Simulation summary

1. initially clean α-Al₂O₃(11̄02) after 1:2 replacement of oxygen by chlorine (1.6 O nm⁻² replaced), reaction O(surface) + Cl2(g) → 2 Cl(surface) + 1/2 O2(g), surface area of 1.22 nm² per cell: HSE06//r2SCAN+rVV10 (remark: not checked against measurements; a rebuilt layer, which a real surface needn't reach) average reaction energy from zero to this coverage -0.46 eV
2. gaseous Si(SiMe3)F3, name: trifluoro(trimethylsilyl)silane: binary-encounter-Bethe (BEB) theory on G0W0 levels//ωB97X-D3(BJ) (remark: not checked against measurements) total electron ionization cross section at 12 eV 0.201 Å², total electron ionization cross section at 15 eV 1.26 Å², total electron ionization cross section at 20 eV 4.95 Å², total electron ionization cross section at 30 eV 11.0 Å², total electron ionization cross section at 50 eV 16.3 Å², total electron ionization cross section at 70 eV 17.8 Å²
3. hexagonal gallium nitride, substitutional Os on the Ga site, charge 0, spin 1/2, about Cs symmetry, nucleus: Ga with 4 N at 1.95 to 1.96 Å, 3.19 Å from the atom with the most spin, mean of 2 alike: HSE06 ⁶⁹Ga quadrupole coupling constant -3.11 MHz, η 0.56, Voronoi spin population of the atom 0.005 electrons, d-orbital spin population in the atom's PAW sphere 0.001 electrons
4. Ge(111), with one H on each top Ge atom, etch step (*Ge)GeF3 + H2O(g) → *GeH + GeF3(OH)(g) (H2O breaking the last Ge-Ge back bond; once the site has reacted with 2 HF), 1.25 nm² cell: HSE06-D3(BJ)//r2SCAN+rVV10 (remark: not checked against measurements) E_ads of the reactant (negative if bound) -0.29 eV
5. wurtzite AlN (space group P63mc), Pd on Al's site, charge 0, spin 3/2, about C3v symmetry, nucleus: N with 4 Al at 1.89 to 1.91 Å, 3.07 Å from the atom with the most spin: r2SCAN on HSE06 geometries (remark: in a test radical the isotropic part was over 25% off the all-electron value) isotropic part of the nitrogen-14 hyperfine tensor 1.67 MHz, axial part b of the ¹⁴N hyperfine interaction (A∥ = a_iso + 2b) 0.44 MHz
6. Si2CN4 (space group Aea2), Re on C's site: r2SCAN with HSE06 band edges ZPL (e⁻ capture at q = 0) 3.11 eV, lattice reorganization energy λ (e⁻ capture, initial q = 0) 0.85 eV, avg. phonon energy (e⁻ capture at q = 0) 92 meV, classical barrier height Eb for radiationless electron capture at defect charge 0 1.50 eV, emission FWHM at 300 K for electron capture in charge state 0 0.68 eV
7. reaction Ni(CH3C(O)CHC(CH2)O)(acac)* → Ni(acac)* + CH3C(O)CHC(CH2)O* on Al-terminated Ni2Al3(10-11), acac: acetylacetonate: r2SCAN+rVV10//rev-vdW-DF2 (remark: the same calculation in rev-vdW-DF2 missed its lab check; the barrier may be far too high, as the path may not begin at the reactant's lowest pose) energy barrier for the surface reaction from the adsorbed initial state 1.12 eV
8. 4H-SiC (space group P63mc), interstitial C next to interstitial O, net spin 1 μB at charge -1 and 0 μB at charge -2: HISS (remark: such values missed their lab check) reorganization energy in charge state -1, from the optimized geometry of charge state -2 1.00 eV, mean number of phonons emitted (Huang–Rhys factor) on relaxing in charge state -1 from the charge -2 geometry 23, accepting-mode phonon energy ħΩ for charge state -1, along the -1/-2 configuration coordinate 41 meV, reorganization energy in charge state -2, from the optimized geometry of charge state -1 0.59 eV, mean number of phonons emitted (Huang–Rhys factor) on relaxing in charge state -2 from the charge -1 geometry 9.6, accepting-mode phonon energy ħΩ for charge state -2, along the -1/-2 configuration coordinate 57 meV
9. cubic MgO (magnesium oxide) (space group Fm3̄m, #225), vacant Mg site next to substitutional Sc on the Mg site, charge 0, spin 1/2, about Cs symmetry, nucleus: Mg with 6 O at 2.01 to 2.22 Å, 2.22 Å from the atom with the most spin: HSE06 (remark: HSE06, which gave the structure, may spread the hole too far; the isotropic part lacks core polarization) ²⁵Mg principal hyperfine coupling constant of smallest magnitude 3.88 MHz, ²⁵Mg HFC principal component Aii (middle in magnitude) 6.38 MHz, largest-magnitude principal value of the ²⁵Mg hyperfine tensor 6.38 MHz
10. reaction CH₃C(O)OOH + Si(OH)₃(SbH₂) → CH₃COOH + Si(OH)₃(OSbH₂) in aqueous solution, non-ionized species at 1 mol·L⁻¹ in pure water, solvent not modeled explicitly: ωB97M-V/C-PCM//B3LYP-D4 (remark: checked against only a few measurements) Gibbs free energy change for the reaction at 25 °C -427.0 kJ mol⁻¹
11. breakup of surface-bound CH₃OH into adsorbed CH₃ and OH fragments on the (110) face of molybdenum already carrying 2.9 (CH₃)₃CN per square nanometer, in-plane cell area 1.75 nm²: r2SCAN+rVV10//rev-vdW-DF2 (remark: the same calculation in rev-vdW-DF2 missed its lab check on clean surfaces' barriers; a structure isn't fully relaxed; a lower path, on which other bonds change too, may exist) energy barrier for the surface reaction from the adsorbed initial state 1.11 eV, reverse Ea relative to isolated adsorbed products 3.43 eV, TS energy vs. gas-phase reactant 0.54 eV
12. reaction Co(CH2CHCH2)(CO)3(g) + 2 SiH3CH3(g) → CoSi2(s) + 5/2 C2H4(g) + 3 CO(g) + 7/2 H2(g): rev-vdW-DF2 (remark: this method missed its lab check, putting depositions too far uphill) E_elec(products) − E_elec(reactants) 2.81 eV, thermodynamic driving force as ΔG of reaction at 200 °C, each gas at 1 bar -1.23 eV, thermodynamic driving force as ΔG of reaction at 300 °C, each gas at 1 bar -1.97 eV, thermodynamic driving force as ΔG of reaction at 400 °C, each gas at 1 bar -2.72 eV
13. unmodified ruthenium (101̄0), ordered monolayer of the amine C4H11N (R-NH2 → RNH2*, R = butyl), 1-molecule cell, 4.36 molecules/nm²: rev-vdW-DF2 number of gauche torsions along the tails, Ng 0 per cell, average number of molecule–surface bonds 1 per molecule, distance from the adsorbed molecule's N to the surface Ru it is bonded to 2.20 Å
14. near-interface V_S, amorphous Al₂O₃ on 1L MoS₂, 1.5 Å into the monolayer MoS2 from interface 1, at a site bonded to 3 Mo, Fermi level at the VBM of monolayer MoS2, against orthorhombic S8: r2SCAN+rVV10 (remark: one site in one model; not checked against measurements) E_f (q = 0) 3.05 eV, E_f (q = -2) 6.14 eV
15. decomposition of adsorbed cyclic CH₂CH₂CH₂CH₂CH₂ into adsorbed cyclic CH₂CH₂CH₂CH₂CH plus adsorbed H on θ-CuAl₂(101) with Al/Cu termination: harmonic transition-state theory on r2SCAN+rVV10//rev-vdW-DF2 (remark: the same calculation in rev-vdW-DF2 missed its lab check on barriers) log10 of the rate constant of the forward reaction in s⁻¹ at 200 °C -1.4, log10 of the rate constant of the forward reaction in s⁻¹ at 300 °C 0.9, log10 of the rate constant of the forward reaction in s⁻¹ at 400 °C 2.5, log10 of the reverse rate constant in s⁻¹ at 300 °C, per site at unit coverages 0.4, reactive sticking coefficient at 300 °C (log10) -11.6
16. m-zirconia, substitutional Sc on the Zr site next to substitutional Al on the Zr site, charge -1, spin 1/2, about C1 symmetry, nucleus: O with 1 Al at 2.05 Å, 1 Zr at 2.31 Å and 1 Sc at 2.37 Å, with the most spin: HSE06 (remark: this charge is never the stable one) principal component of A(¹⁷O) with the smallest absolute value 81.5 MHz, oxygen-17 hyperfine interaction tensor eigenvalue with the middle absolute value 82.4 MHz, principal component of A(¹⁷O) with the largest absolute value -310 MHz, A_iso^core(¹⁷O) 112 MHz
17. Ti substituting for Al at the coincidence interface of RuAl(110) with Ti-terminated TiN(111), one impurity atom per 1.64 nm², near-coincidence match of 13:21 surface cells, in-plane rotation 11.3°, misfit accommodated by straining TiN 1.7% and -1.2%: PBEsol (remark: not checked against measurements; an idealized interface, with no sites tried inside the TiN) segregation energy at the most stable site, relative to a substitutional site in bulk RuAl (negative = favorable segregation) 0.02 eV
18. amorphous In-Ga-Zn oxide (In:Ga:Zn = 4:1:1), O atom (bonded to 4 In; 3.70 Å from the defect) at interstitial H (charge -1; as a hydroxyl; nearest metals In at 2.5 Å, In at 2.7 Å, In at 2.8 Å, In at 3.2 Å and In at 3.3 Å): HSE06 on r2SCAN geometries (remark: such values missed their lab check; a learned potential made the glass; metals trap two of the electrons, and in HSE06 such forms are almost never as stable as charge +1; includes a lasting rearrangement of the glass) oxygen-17 quadrupolar coupling C_Q 1.93 MHz
19. zincblende Si₀.₅Ge₀.₅, substitutional Cr on the Si site, an ordered alloy, charge 0, spin 1, about Td symmetry, nucleus: Si with 4 Ge at 2.39 to 2.40 Å, 3.92 Å from the atom with the most spin, mean of 12 alike: HSE06 (remark: may be spin-contaminated; the isotropic part lacks core polarization) ²⁹Si principal hyperfine coupling constant (smallest in magnitude) -5.28 MHz, ²⁹Si hyperfine parameter A2 (principal values ordered by magnitude) -7.28 MHz, ²⁹Si principal hyperfine coupling constant of largest magnitude -7.81 MHz
20. In-Ga-Zn oxide (amorphous, 2:1:2 metal atomic ratio), O atom (bonded to 2 In and 2 Zn; 3.12 Å from the defect) at interstitial H (charge -1; as a hydroxyl; nearest metals Zn at 2.4 Å, Zn at 2.5 Å, In at 2.7 Å, In at 2.9 Å and In at 3.0 Å): r2SCAN (remark: not checked against measurements; a learned potential made the glass; it may ionize in a larger cell; metals trap two of the electrons, and in HSE06 such forms are almost never as stable as charge +1; includes a lasting rearrangement of the glass; without the cell's charged background, about 0.2 eV higher per unit of positive charge; with the core hole its sign may differ) ΔEB(O 1s, initial state) with respect to the pristine-film O average -0.19 eV, O 1s BE shift (initial state only, same atom, defective minus pristine) 0.19 eV
21. gaseous SnF3Br, name: bromotrifluorotin: G0W0@ωB97X-D3(BJ)//ωB97X-D3(BJ) (remark: not checked against measurements) vertical ionization energy from occupied level 8 (counted from the HOMO, degenerate levels as one) 36.6 eV
22. RhCl₃ on Cl-precovered Rh(111) (6.0 Cl/nm²), in-plane cell area 1.01 nm²: optB88-vdW//rev-vdW-DF2 (remark: the same calculation in rev-vdW-DF2 missed its lab check on clean surfaces; an adsorbed state may be short-lived) E_ads (negative if bound) -2.92 eV
23. MFM capacitor at V = 0 (film: Pca21 HfO₂ (001), both electrodes: W (110)), 8 cation planes thick, bcc W strained to fit the film, abrupt single-domain model, polarization counted from cubic fluorite, with 1/2 O removed for each outermost cation at its top interface, polarized toward the top interface: r2SCAN+rVV10 (remark: not checked against measurements) zero-field surface-normal polarization of the local structure at mid-thickness (cubic fluorite taken as P = 0) 52.1 μC cm⁻², electric displacement D at the film center 51.5 μC cm⁻², out-of-plane strain εzz in the middle of the film (vs. bulk at the same in-plane lattice constants) 0.0 %, mean bulk cation–anion polar displacement along the out-of-plane direction 0.29 Å
24. amorphous In-Zn oxide (In:Zn = 1:2), O atom (bonded to 3 In and 1 Zn; 2.34 Å from the defect) at interstitial H (charge -1; as H on metal; nearest metals Zn at 1.7 Å, Zn at 2.0 Å, In at 2.0 Å, In at 2.8 Å and Zn at 3.3 Å): r2SCAN (remark: such values missed their lab check; a learned potential made the glass; it may ionize in a larger cell; usually not the lowest form at this charge) oxygen-17 quadrupolar coupling C_Q 2.26 MHz, quadrupole asymmetry parameter η 0.77